intermetallic Ti2WIn [#225] by r²SCAN+rVV10 -> magnetic moment 0.00 μB per atom
Zr4Mo7O28(SO4) [#1] by r²SCANh -> magnetic moment 0.00 μB per atom
La2C2Te [#15] by r2SCAN -> magnetic moment 0.00 μB per atom
lithium titanium vanadium oxide LiTi4VO8 [#12] by r²SCAN+U (remark: the magnetic order is undecided) -> magnetic moment 0.07 μB per atom
Sr7CrTi6Ir2O24 [#8] by HSE06 (remark: the magnetic order is undecided) -> magnetic moment 0.05 μB per atom
Heusler MgPd2Sb by r²SCAN+rVV10 -> magnetic moment 0.00 μB per atom
ScSbS3 [#62] by r²SCAN+rVV10 -> magnetic moment 0.00 μB per atom
cadmium beryllium selenide CdBe2Se3 [#36] by r2SCAN -> magnetic moment 0.00 μB per atom